Calculated properties

With HSE06+BSE, we obtain for AsCs2F6K in Fm-3m, #225 a binding energy of the lowest zero-momentum exciton of 1.440 eV, an energy of the first bright exciton of 4.563 eV and an index of refraction n at a wavelength of 589 nm accounting for electron-hole attraction of 1.652.
With HSE06+BSE, we obtain for SrO2 (strontium dioxide) in Immm, #71 (at p = 2.5 GPa) a binding energy of the lowest zero-momentum exciton of 1.976 eV.
With HSE06+BSE, we obtain for AlVO4 (aluminium orthovanadate) in F-43m, #216 a binding energy of the lowest zero-momentum exciton of 2.844 eV and an energy of the first bright exciton of 2.807 eV.
Calculations on LiNbO3-type magnesium titanium trioxide in R3c, #161 with G0W0+BSE yield a binding energy of the lowest zero-momentum exciton of 1.038 eV, an energy of the first bright exciton of 5.082 eV and an index of refraction n at a wavelength of 589 nm accounting for electron-hole attraction of 2.126. In experiments on MgTiO3 (geikielite (hexagonal), R-3), the refractive index is 2.19 (mean index).
With HSE06+BSE, we obtain for magnesium metasilicate post-perovskite a binding energy of the lowest zero-momentum exciton of 0.602 eV, an energy of the first bright exciton of 6.315 eV and an index of refraction n at a wavelength of 589 nm accounting for electron-hole attraction of 1.787. Experiment gives MgSiO3 (enstatite) a refractive index of 1.65 (approximate average index).
Calculations on beta-trisilicon tetranitride (at p = 3 GPa) with HSE06+BSE yield a binding energy of the lowest zero-momentum exciton of 0.432 eV and an index of refraction n at a wavelength of 589 nm accounting for electron-hole attraction of 2.048. When Si3N4 (β, P63/m) at ambient pressure is measured, the refractive index is 2.04 (single crystal, at 589 nm, along c, immersion). When Si3N4 (γ (spinel type), Fd-3m) at ambient pressure is measured, the exciton binding energy is 0.6 eV.
Calculations on scheelite-type scandium orthovanadate with G0W0+BSE yield a binding energy of the lowest zero-momentum exciton of 0.790 eV, an energy of the first bright exciton of 3.579 eV and an index of refraction n at a wavelength of 589 nm accounting for electron-hole attraction of 2.408.
With G0W0+BSE, we obtain for NaH3N3C3O3Cl in R3m, #160 (biaxial ε∥ = -2.25%, (0001) plane) a binding energy of the lowest zero-momentum exciton of 3.670 eV and an index of refraction n at a wavelength of 589 nm accounting for electron-hole attraction of 1.562.